| compound | space group | case | method | remark | result |
|---|---|---|---|---|---|
| LaRuIn4 | - | (001) film, about 15 Å thick (on the ordered crystal's own axes), with Sn for the outermost In | GGA-PBEsol | - | mean nearest-neighbor separation 2.810 angstrom; separation of the outermost nuclei along the surface normal 12.60 angstrom; distance from a substituted site to the nearest host atom in the film 2.838 angstrom |
| Cu2CaO4 | Pmna | Cd replacing Cu (CdCu), 1 in 8 | HSE | doubtful: two programs disagree under PBEsol | energy of substitution 0.88 eV |
| RhPt2Cu5 | I4/mmm | - | HSE | doubtful: it includes the strain energy of another functional's geometry | E_form -0.08 eV per atom |
| SnCdCu2S4 | Pmn21 | P replacing S (PS) (site 2 of 3), 12.5% P | r²SCAN | - | lattice parameter a 7.787 angstrom; b 6.735 angstrom; cell parameter along the c axis 6.472 angstrom; average bond length at the dopant site (4 nearest neighbors) 2.359 angstrom; change in average atomic volume 0.048 % |
| ordered WSe0.5Te1.5 | P-6m2 | neutral vacancy on the Se sublattice (VSe), 48-atom cell, from the pure elements | TM | doubtful: it includes the strain energy of another functional's geometry | defect formation enthalpy ΔH_f 4.08 eV |
| Sn3Sb2Se6 | P-31m | Al replacing Sn (AlSn) (site 2 of 2), 1 in 9 | vdW-DF-cx | doubtful: it includes the strain energy of another functional's geometry | energy of substitution 0.49 eV |
| In3MgCa4 | R-3m | Si replacing In (SiIn) (14-fold site), 1 in 12 | rMS-RPBEl | doubtful: it includes the strain energy of another functional's geometry | energy of substitution 0.64 eV |
| ZnPdYb | Pnma | - | r²SCAN | - | lattice parameter a 6.928 angstrom; b 4.266 angstrom; cell parameter along the c axis 7.813 angstrom; ρ 9.919 g/cc; mean nearest-neighbor separation 2.716 angstrom; shortest nearest-neighbor distance 2.597 angstrom |
| skutterudite Fe4EuSb12 | - | Mn replacing Fe (MnFe), 1 in 8 | PET-OMat-S (machine-learned potential) | not the ground state | energy of substitution 0.16 eV |
| (0001) Pt3U surface | P63/mmc | 7.4 Å film | PBEsol+SOC | - | E_surf 1.52 J m-2 |
| (1 1 0) Al2SiSe surface | I-42d | 10.1 Å film | DFT-LDA | doubtful: it includes the strain energy of another functional's geometry | E_surf 0.82 J m-2 |
| Ni2PdCoTe6 | R3 | Cu replacing Ni (CuNi) (next to 1 Pd and 6 Te), 1 in 6 | GGA-PBEsol | - | lattice parameter a 6.809 angstrom; cell parameter along the c axis 15.81 angstrom; average bond length at the dopant site (7 nearest neighbors) 2.688 angstrom; change in average atomic volume 0.727 % |